Calculated properties

formula  space group  method  result
In3AlAs3Bi  R3m  PET-MAD-S 1.6 (machine-learned potential)  Voigt–Reuss–Hill shear modulus 23.14 GPa; Young's modulus E in the Hill approximation 60.50 GPa; c11 84.09 GPa; c12 36.61 GPa; c13 32.73 GPa; c33 99.31 GPa
TiMo2  Fmmm  PET-OMAD-S (machine-learned potential)  Voigt–Reuss–Hill shear modulus 60.04 GPa; Young's modulus E in the Hill approximation 163.3 GPa; Poisson's ratio (Voigt–Reuss–Hill average) 0.360; longitudinal acoustic velocity (polycrystalline average) 5.642 km/s; transverse acoustic velocity v_T in polycrystalline form 2.637 km/s; θ_D from elastic constants 355.5 K
Sr4Mg4Si3Ge  Pm  PET-OMAD-S (machine-learned potential)  Voigt–Reuss–Hill shear modulus 32.74 GPa; Young's modulus E in the Hill approximation 78.10 GPa; maximum zone-centre phonon frequency ω_max of the modelled cell 268.8 cm⁻¹; mixing energy relative to SrMgSi and SrMgGe in the Pnma structure -0.265 meV atom⁻¹; Poisson's ratio (Voigt–Reuss–Hill average) 0.193; longitudinal acoustic velocity (polycrystalline average) 5.047 km/s
K2InBiI5Br  P1  PET-OMat-S (machine-learned potential)  Voigt–Reuss–Hill shear modulus 3.85 GPa; Young's modulus E in the Hill approximation 10.35 GPa; maximum zone-centre phonon frequency ω_max of the modelled cell 112.1 cm⁻¹; mixing energy relative to K2InBiBr6 and K2InBiI6 in the R3 structure 1.559 meV atom⁻¹; Poisson's ratio (Voigt–Reuss–Hill average) 0.345; longitudinal acoustic velocity (polycrystalline average) 2.043 km/s
VNbAs2P2  Cm  PBEsol  Voigt–Reuss–Hill shear modulus 106.7 GPa; Young's modulus E in the Hill approximation 258.3 GPa; Poisson's ratio (Voigt–Reuss–Hill average) 0.211; longitudinal acoustic velocity (polycrystalline average) 6.802 km/s; transverse acoustic velocity v_T in polycrystalline form 4.118 km/s; θ_D from elastic constants 541.8 K
Ti2N2O  Cmc2_1  PBEsol  Voigt–Reuss–Hill shear modulus 27.98 GPa; Young's modulus E in the Hill approximation 76.96 GPa; Poisson's ratio (Voigt–Reuss–Hill average) 0.375; longitudinal acoustic velocity (polycrystalline average) 7.002 km/s; transverse acoustic velocity v_T in polycrystalline form 3.129 km/s
K2Al2SeS3  P1  PET-MAD-S 1.6 (machine-learned potential)  Voigt–Reuss–Hill shear modulus 6.44 GPa; Young's modulus E in the Hill approximation 17.12 GPa; maximum zone-centre phonon frequency ω_max of the modelled cell 525.7 cm⁻¹; mixing energy relative to KAlS2 and KAlSe2 in the C2 structure -2.132 meV atom⁻¹; Poisson's ratio (Voigt–Reuss–Hill average) 0.330; longitudinal acoustic velocity (polycrystalline average) 3.525 km/s
BaReF6  R-3  PBEsol  Voigt–Reuss–Hill shear modulus 7.18 GPa; Young's modulus E in the Hill approximation 14.96 GPa; c11 15.01 GPa; c12 -5.17 GPa; c13 4.63 GPa; c33 15.76 GPa